DFT results

## coincidence interface of Pnma NiSi(010) with Ta-terminated WC-type TaN(0001), matched at 5:19 surface cells, rotated by 7.4°, TaN strained by 3.5% and -3%
r2SCAN+rVV10 results
remark: not checked against measurements; an idealized interface; the partner is strained, as a thick film wouldn't be; a lower structure may exist
energy per unit area to cleave the NiSi just behind its interfacial layer: 3.64 J/m^2